Computed values

At the HSE06 on r²SCAN geometries level, an O atom (bonded to 1 In, 1 Ga and 1 Zn; to 1 In, 1 Ga and 2 Zn without the defect; 2.56 Å from the defect) at an O vacancy holding two H (charge +2; as one H on metal and a hydroxyl; the missing O was bonded to 2 Ga and 2 Zn; nearest metals Ga at 1.8 Å, Ga at 1.9 Å, Zn at 2.6 Å, Zn at 3.4 Å and Zn at 3.6 Å) in reduced-density amorphous InGaZnO4 (ρ = 5.24 g cm⁻³) (remark: such values missed their lab check; a learned potential made the glass; includes a lasting rearrangement of the glass) shows a ¹⁷O quadrupolar coupling constant C_Q of 3.63 MHz.